Q: What does GGA-PBEsol give for Pt substituting for Pd (site 4 of 4) in Sc2Pd9Te (P4/mmm) (11.1% Pt)?
A: The density of electronic states g(E) within roughly 0.4 eV on either side of the Fermi level is 0.620 states/eV per atom.

Q: What does HSE give for Cs2YbBr3Cl (Immm) (remark: doubtful)?
A: The directional harmonic mean hole mass ⟨1/mh*⟩⁻¹ is 2.481 m_e.

Task: estimate the r²SCAN result for Ti2PdN(11-20) (No. 166) (4.4 Å thick film).
Answer: γ_surf 2.18 J m⁻²

Q: What does GGA-PBEsol give for a (100)-oriented slab of SrInP (approximately 7 Å thick, indexed in the unit cell of the ordered structure)?
A: The unit-cell edge length a is 4.708 angstrom, the lattice constant b is 9.271 angstrom, the average distance from each atom to its closest neighbor is 2.628 angstrom and the vertical height h between the lowest and highest atoms is 5.719 angstrom.